| Crystal | Symmetry | Method | Cell volume per atom [A^3/atom] |
|---|---|---|---|
| TaPt5 | P-62m | r2SCAN-L | 15.9 |
| RbBrCl$_{2}$ | #166 | DFT-r2SCAN | 30.6 |
| VSi | #198 | rMS-RPBEl | 13.2 |
| Ta8Nb2Pd | C2/m | SevenNet-0 (machine-learned potential) | 18.0 |